First-principles data

Crystal, Symmetry, Functional, Energy of formation [eV per atom], measured
post-perovskite Mn₂O₃, Cmcm, r2SCAN+rVV10, -2.0, Mn2O3 (phase not stated): formation enthalpy -971.1 kJ/mol (298 K)